Calculated properties

Task: estimate the hybrid DFT (HSE06) result for oxygen vacancy near the SiO2/GaN(1-100) interface (within a-SiO2, 2.3 Å beyond interface 1, first shell of 2 Si) (remark: one site in one model; a metastable level; this method missed its lab check).
Answer: (+2/+1) charge transition level above the VBM of GaN 1.90 eV, E_c − E(+2/+1), GaN 1.31 eV, ε(+2/+1) − E_VBM, a-SiO2 2.87 eV, E_C − E_t (+2/+1, a-SiO2) 4.61 eV, (+1/0) charge transition level above the VBM of GaN 0.92 eV and E_c − E(+1/0), GaN 2.29 eV

Task: estimate the hybrid DFT (HSE06) result for an N vacancy with added F near the HfO2/GaN(0001) interface (1.5 Å deep in GaN, interface 1, Ga-face (0001) GaN/HfO2) (remark: one site in one model; includes a wider rearrangement of the stack; its depth differs with its charge; this method missed its lab check).
Answer: (+2/0) charge transition level above the VBM of GaN 2.59 eV

Task: estimate the DFT (r2SCAN) result for (V_N + H) near the interface of polar-oriented GaN with overlying Si3N4 (6.0 Å deep in GaN, interface 2, N-face (000-1) GaN/Si3N4) (remark: one site in one model; one charge is only metastable; the same calculation in HSE06 missed its lab check).
Answer: (0/-1) charge transition level above the VBM of GaN 3.04 eV